{"compound": "antifluorite K₂Te", "method": "WC", "remark": "without LO-TO splitting", "ω_max(Γ) [1/cm]": 110}
{"compound": "MoSe₂", "system": "two-dimensional (2D) nanosheet, with the lattice vectors of MoS₂", "method": "GGA-PBE", "remark": "without LO-TO splitting", "ω_max(Γ) [1/cm]": 353}
{"compound": "CdHgZn₂Te₄", "space_group": "No. 8", "method": "Stillinger-Weber (force field)", "remark": "without LO-TO splitting", "ω_max(Γ) [1/cm]": 263}
{"compound": "Rb2SnF6", "space_group": "P-3m1", "method": "GGA-PBE", "remark": "without LO-TO splitting", "ω_max(Γ) [1/cm]": 523}
{"compound": "Al2CTe", "space_group": "R3m", "method": "GGA-PBE", "remark": "without LO-TO splitting", "ω_max(Γ) [1/cm]": 673}
{"compound": "Ti₂Ge₂TeO", "space_group": "No. 99", "method": "MACE-MPA-0 (machine-learned potential)", "remark": "without LO-TO splitting", "ω_max(Γ) [1/cm]": 395}
{"compound": "YSc₄AlN₆", "space_group": "No. 8", "method": "SevenNet-0+D3(BJ) (machine-learned potential)", "remark": "without LO-TO splitting", "ω_max(Γ) [1/cm]": 723}
{"compound": "HfNiGe", "space_group": "F-43m", "method": "r²SCAN", "remark": "without LO-TO splitting", "ω_max(Γ) [1/cm]": 248}